Simulation summary

Formula & Symmetry & Theory & Result \\
\hline
NiMn2Se3 & P63/mcm & r2SCAN & largest atomic moment 4.32 μB; magnetisation 0.00 T; lead of parallel spins over the best other order -6 meV per magnetic atom \\
ThPbBi & P4/nmm & r2SCAN+rVV10 & formation energy -0.55 eV per atom \\
CsPd3Tl5 & P6/mmm & r2SCAN & volume 29.7 Å³ per atom \\
MnTcO3 & R-3 & r2SCANh & volume 11.2 Å³ per atom \\
ScMgNi2 & Fm-3m & r2SCAN & volume 14.7 Å³ per atom \\
Li3AuC4 & R32 & r2SCAN & volume 13.4 Å³ per atom \\
NaYCl4 & I41/a & r2SCANh & calculated least direct gap 5.70 eV; density 2.83 g/cm³; energy above competing phases 54 meV/atom \\
Ni3SbO6 & P1 & r2SCAN+U & magnetic moment 0.00 μB per atom \\